r²SCAN run on amorphous phase of In-Ga-Zn-O with 2:3:1 cation stoichiometry, O atom (bonded to 2 In and 1 Ga at 1.86 to 2.22 Å), non-defective cell, melt-quench realization 4 (remark: such values missed their lab check; a learned potential made the glass) finished: quadrupole coupling C_Q of ¹⁷O = 3.37 MHz, field-gradient asymmetry η = 0.36
harmonic transition-state theory on optB88-vdW//rev-vdW-DF2 run on bond scission in CH3OH* to give CH3* and OH* on Rh(111) with a pre-existing CH2CHCH2 adlayer of density 3.0 nm⁻², surface cell area 1.01 nm² (remark: the same calculation in rev-vdW-DF2 missed its lab check on clean surfaces' barriers; a lower path, on which other bonds change too, may exist) finished: log10 of the forward rate constant in s⁻¹ (200 °C) = -8.4, log10 of the forward rate constant in s⁻¹ (300 °C) = -4.9, log10 of the forward rate constant in s⁻¹ (400 °C) = -2.5, log10 of the backward rate constant in s⁻¹ (300 °C, per site at unit coverages) = -5.4, log10 of the reaction probability per collision from the gas (300 °C, if the layer doesn't block it) = -15.4
r²SCAN+rVV10//rev-vdW-DF2 run on CH3C-precovered Ir(111) (6.2 CH3C per nm²) with adsorbed Ir(CO)3, surface cell area 1.61 nm² (remark: the same calculation in rev-vdW-DF2 missed its lab check on clean surfaces; the clean surface's cell may differ in width) finished: change in adsorption energy from the clean surface (positive if weaker) = 0.64 eV
harmonic transition-state theory on RPBE//rev-vdW-DF2 run on reaction AlH3(N(CH3)3)* → AlH2(N(CH3)3)* + H* on Al/Rh-terminated RhAl(110) precovered with 11.9 F per nm², surface cell area 1.01 nm² (remark: the layer has a lower arrangement that the search missed; the saddle has no imaginary mode on a rigid slab; the surface itself rearranges; counts from the reactant's rearranged layer; may include a further rebuilding of the surface; any barrier to entering the layer is left out; the saddle is mainly another motion than the bond's breaking; may be too fast, as any rise to the separated fragments isn't counted) finished: log10 of the reaction probability per collision from the gas (300 °C, if the layer doesn't block it) = 0.0
r²SCAN run on amorphous phase of In-Ga-Zn-O with 3:2:1 cation stoichiometry, H atom (neighbours Ga at 1.63 Å (which has 4 O), In at 1.84 Å (4 O); nearest O at 2.34 and 2.35 Å) at an O vacancy with one H 3.1 Å away (charge 0; as H on metal; the missing O was bonded to 2 In and 2 Ga; the metals nearest to the vacant site are Zn at 2.2 Å, In at 2.2 Å, In at 2.3 Å, In at 2.5 Å and Ga at 3.6 Å) (remark: not checked against measurements; a learned potential made the glass; it may ionize in a larger cell; this form is never the stable one in HSE06) finished: isotropic ¹H hyperfine coupling = 30.6 MHz, principal ¹H hyperfine value (smallest in size) = 29.5 MHz, principal ¹H hyperfine value (middle in size) = 30.1 MHz, principal ¹H hyperfine value (largest in size) = 32.1 MHz
DD-PBE0 on HSE06 geometries run on wurtzite AlN [P63mc], O on N's site next to Zr on Al's site, charge -1, spin 1/2, about Cs symmetry, nucleus: N with 4 Al at 1.89 to 1.92 Å, 3.51 Å from the atom with the most spin, mean of 2 alike finished: isotropic ¹⁴N hyperfine coupling a = 8.95 MHz, axial ¹⁴N hyperfine coupling b (A∥ = a + 2b) = 0.70 MHz, quadrupole coupling eQVzz/h of ¹⁴N = 0.23 MHz, net spin on the atom (in its Voronoi cell) = 0.026 electrons
ωB97M-V/SMD//B3LYP-D4 run on Si-Cl cleavage reaction between the OH⁻ anion and halogen-etched silicon in aqueous media (cluster model: Si(SiH3)3-Cl), no additional explicit waters, 1 M etchant, direct pathway without adduct formation (remark: this method missed its lab check; no saddle was found, so a constrained structure stands in for it; with so few waters the separated reactants lie too high, so the etchant seems too reactive) finished: Gibbs energy of the transition state relative to the separated reactants (Si-O forms and Si-Cl breaks, 25 °C) = 20.2 kJ/mol
r²SCAN run on Cu diffusion along the Σ13 (31-40)[0001] symmetric tilt grain boundary in hcp Ru (remark: this method missed its lab check) finished: energy of the substitutional Cu above the most stable state of Cu there = 0.00 eV, energy of the pair of substitutional Cu and a vacancy on Ru sites above the most stable state of Cu there = 1.16 eV, energy of the Cu interstitial or interstitialcy above the most stable state of Cu there = 1.47 eV
RPBE on r²SCAN geometries run on NTa2 [P-31m], substitutional rhodium impurity at the nitrogen site, most stable of the symmetry-inequivalent sites (remark: not checked against measurements) finished: solution energy (against bulk Rh and N2) = 6.02 eV
HSE06//r²SCAN+rVV10 run on 4H-SiC(0001) with a full H monolayer on the surface Si atoms, after 1.0 nm⁻² of the H have been replaced by I, reaction H(surface) + HI(g) → I(surface) + H2(g), 0.98 nm² surface cell (remark: r2SCAN+rVV10 missed its lab check on metals; on the hexagonally stacked one of this polytype's two terraces) finished: mean reaction energy (from zero up to this coverage) = -0.55 eV
DD-PBE0 on HSE06 geometries run on O4SiZr [I41/amd], vacancy-fluorine pair (V_O–F_O), charge 0, spin 1/2, about Cs symmetry, nucleus: Zr with 7 O at 2.10 to 2.29 Å, 3.01 Å from the atom with the most spin (remark: hardly checked against measurements for such a metal; this charge is never the stable one; much of the isotropic part may be the PAW potential's error; the isotropic part is numerically unsure by about 3 MHz; the orbital term is left out, and may be large; the isotropic part lacks core polarization) finished: isotropic ⁹¹Zr hyperfine coupling a = -18.5 MHz
HSE06-D3(BJ)//r²SCAN+rVV10 run on α-cristobalite SiO2(101) with 4.9 single silanols per nm², reaction O-GaMe2* + Me2NNH2 → O-GaMe(NHNMe2)* + CH4 (co-reactant's ligand exchange; following O-H* + GaMe3 → O-GaMe2* + CH4; the grafted Ga is bonded to one O and one OH of the surface), 1.63 nm² cell finished: lowest unoccupied level of the slab (after the step, with any gaseous product gone, relative to vacuum) = -0.99 eV
r²SCAN-D4//ωB97X-D3(BJ) run on gas-phase protolysis Ti(CH3)2Cp2 + HI → Ti(CH3)Cp2I + CH4 (remark: the same calculation in ωB97M-V missed its lab check on activation energies) finished: transition-state enthalpy at 298 K (relative to the separated reactants, singlet path, step 1 of 2) = -10.3 kJ/mol
PBEsol run on Zn at the coincidence boundary between Mo (110) and 3C-SiC (111) terminated by Si, 1 solute per 0.84 nm², 6:5 surface unit cell match, twist angle 19.5°, SiC strain 2.3% and 0.2% (remark: the same calculation in r2SCAN missed its lab check; an idealized interface, with no sites tried inside the SiC) finished: Rice-Wang change in the work of separation per solute atom (negative if embrittling) (solute on the Mo fracture surface) = -1.18 eV
harmonic transition-state theory on optB88-vdW//rev-vdW-DF2 run on reaction Al(N(CH3)2)(iPr-amd)* → Al(iPr-amd)* + N(CH3)2* on Al-terminated NiAl(100), iPr-amd: N,N'-diisopropylacetamidinate (remark: the same calculation in rev-vdW-DF2 missed its lab check on barriers) finished: log10 of the forward rate constant in s⁻¹ (200 °C) = 2.7, log10 of the forward rate constant in s⁻¹ (300 °C) = 4.3, log10 of the forward rate constant in s⁻¹ (400 °C) = 5.5, log10 of the backward rate constant in s⁻¹ (300 °C, per site at unit coverages) = 2.6
r²SCAN+rVV10 run on substrate-free HfO2 film 6 cation layers thick, cut parallel to the (101) plane of the tetragonal P42/nmc crystal, indexed on a 3.6 × 3.6 × 5.2 Å cell, bare, doped with 1 La for Hf and 1 F for O per 45 Å² cell, dopants in the middle layers (remark: not checked against measurements; the doped film is only metastable) finished: mean change on doping in the bond vectors of cation layer 1 (counted from the surface, mean of both faces) = 0.20 Å, mean change on doping in the bond vectors of cation layer 2 (counted from the surface, mean of both faces) = 0.20 Å, mean change on doping in the bond vectors of cation layer 3 (counted from the surface, mean of both faces) = 0.21 Å
PBEsol on r²SCAN+rVV10 geometries run on freestanding anatase (I41/amd) TiO2 (101) slab with 6 cation layers, 2×1 cell, bare, 1 Si_Ti per 39 Å² cell, dopants in the middle layers (remark: not checked against measurements) finished: solution energy (taking up α-cristobalite and giving off rutile TiO2) = 0.738 eV per Si, magnitude of the change on doping in the vacuum-level step = 0.03 eV
HSE06-D3//r²SCAN+rVV10 run on Hf(NMe2)4 adsorbed on fluorinated bixbyite In2O3(111), with 10.1 F per nm², 0.56 intact molecules per nm² (remark: not checked against measurements; the gap nearly closes, so it's sensitive to the cell and method; one of several forms of this termination; a bond of the surface opens) finished: adsorption energy (negative if bound) = -3.20 eV
HSE06 run on monoclinic O2Zr, germanium-germanium pair (Ge_Zr–Ge_Zr), charge +1, spin 1/2, about Ci symmetry, nucleus: Zr with 7 O at 2.02 to 2.72 Å, 2.72 Å from the atom with the most spin, mean of 2 alike (remark: the isotropic part is numerically unsure by about 3 MHz; the isotropic part lacks core polarization) finished: principal ⁹¹Zr hyperfine value (smallest in size) = 0.74 MHz, principal ⁹¹Zr hyperfine value (middle in size) = 1.29 MHz, principal ⁹¹Zr hyperfine value (largest in size) = 1.45 MHz
optB88-vdW on rev-vdW-DF2 geometries run on bare θ-TaN(0001), ending in Ta, ordered monolayer of the amine C12H27N (R-NH2 → RNH2*, R = dodecyl) (remark: not checked against measurements; the uncoated surface has a lower, rebuilt form; a small difference, which magnifies errors) finished: reaction energy per added molecule (on going from 3.84 to 4.48 per nm², negative if favourable) = -2.2 eV, reaction energy per added molecule (on going from 4.48 to 5.38 per nm², negative if favourable) = -1.8 eV
PBEsol ΔSCF on r²SCAN+rVV10 geometries run on fluorinated (-111) face of monoclinic-phase HfO2 carrying 18.3 fluorine atoms per square nanometer, Mo atom (bonded to O and 4 Cl, and to F of the surface) of intact adsorbed MoOCl4, areal coverage of 0.76 per square nanometer (remark: not checked against measurements; the surface is metastable, as it has a lower form; less sure for a transition metal in a compound) finished: core-level Mo 3d5/2 binding-energy shift (relative to Mo bonded to O and 4 Cl in gaseous MoOCl4) = -1.03 eV
HSE06 on r²SCAN geometries run on MgZnO2 (Pmc21) with Ce on 12.5% of the Mg sites (2.6×10²¹ cm⁻³), ordered alloy, periodic array of neutral dopants, at the undoped r2SCAN lattice, no spin-orbit coupling (remark: not checked against measurements; the Fermi level is uncertain) finished: Fermi level above the conduction band edge = 1.568 eV
HSE06 ΔSCF on r²SCAN+rVV10 geometries run on clean MgO(100) surface, C atom (bonded to 3 H and C; one of 4 alike) of intact adsorbed SiH2(NEt2)2, areal coverage of 0.57 per square nanometer (remark: its lab check passed, but had no case like this) finished: core-level C 1s binding energy (from the vacuum level of the adsorbate-free surface, calibrated to one measured line) = 289.49 eV
rev-vdW-DF2 on r²SCAN+rVV10 geometries run on Re adatom on free-standing 1H-MoTe2 monolayer with a Mo monovacancy (remark: not checked against measurements; leaving the opening costs more) finished: barrier to pass through the sheet from its deepest site = 5.92 eV
LAK on r²SCAN geometries run on ZnO (P63mc) with Ti on 1.39% of the Zn sites (5.9×10²⁰ cm⁻³), periodic array of neutral dopants, at the undoped r2SCAN lattice, no spin-orbit coupling (remark: not checked against measurements) finished: number of free electrons per dopant = 2
HSE06 run on cubic Y2O3 [Ia-3], Cu on Y's site, on the Y site with 6 O neighbours at a mean 2.28 Å, net spin 1 μB at charge +1 and 2 μB at charge 0, in a metastable form at charge 0 (remark: such values missed their lab check) finished: relaxation energy (charge +1, from the geometry of charge 0) = 1.11 eV, Huang Rhys factor (charge +1, from the geometry of charge 0) = 25, effective phonon energy (charge +1, along the +1/0 configuration coordinate) = 40 meV, relaxation energy (charge 0, from the geometry of charge +1) = 1.30 eV, Huang Rhys factor (charge 0, from the geometry of charge +1) = 29, effective phonon energy (charge 0, along the +1/0 configuration coordinate) = 40 meV
HISS run on C_Si near the SiO2/Si3N4 interface, at a depth of 1.8 Å in amorphous SiO2 from interface 2, with 1 N and 3 O nearest neighbors (remark: one site in one model; includes a wider rearrangement of the stack; its depth differs with its charge; the same calculation in HSE06 missed its lab check) finished: effective correlation energy U (charge -1) = -2.67 eV
RPBE run on Mg_3 cluster on the clean TiN(100) surface, lowest-energy geometry found, no chemical reaction with the support (remark: the same calculation in r2SCAN+rVV10 missed its lab check) finished: binding energy per atom against isolated adatoms (positive if bound) = 0.39 eV, energy to detach one atom as an isolated adatom = 0.68 eV, energy per atom relative to the bulk metal = 0.71 eV, binding energy per atom against free atoms (positive if bound) = 0.63 eV
TASK on r²SCAN geometries run on S-substituted SiGe (F-43m, 1.56% S occupancy on the Ge site, 3.7×10²⁰ cm⁻³), neutral dopants periodically arranged in the ordered alloy, cell fixed to the undoped r2SCAN one, site point group -43m, spin-orbit interaction omitted (remark: not checked against measurements) finished: calculated band gap of the undoped host = 1.105 eV
r²SCAN+rVV10 run on Pca21 Hf0.5Zr0.5O2(001) capacitor with SrO-terminated SrVO3(001) electrodes under short-circuit boundary conditions, 8 cation planes thick, ordered alloy, cubic perovskite SrVO3 strained to fit the film, abrupt single-domain model, polarization counted from cubic fluorite (remark: this method missed its lab check; the electrode is strained by up to 6.8%; sensitive to spin; includes any change in the interface's bonding) finished: change in the electron barrier on polarization switching (pointing away from the electrode minus toward it) = -0.73 eV, effective screening length = -0.051 Å
r²SCAN run on polar orthorhombic (Pca21) HfO2 with La on 3.12% of the cation sites, Y on 3.12% of the cation sites and compensating vacancies on 1.56% of the O sites, stress-free, one quasi-random Hf30LaYO63 cell, uniform polarization reversal with oxygen crossing the cation planes, through Pbcm (remark: not checked against measurements) finished: switching barrier = 165.4 meV per formula unit, energy of the reversed state relative to the start, with the dopants left in place = -3.9 meV per formula unit, spontaneous polarization (half the charge switched along c) = 67.6 μC/cm²
HSE06 on r²SCAN geometries run on amorphous phase of In-Ga-Zn-O with 1:2:1 cation stoichiometry, Zn atom (bonded to 5 O at 1.99 to 2.14 Å), non-defective cell, melt-quench realization 5 (remark: such values missed their lab check; a learned potential made the glass) finished: quadrupole coupling C_Q of ⁶⁷Zn = 18.9 MHz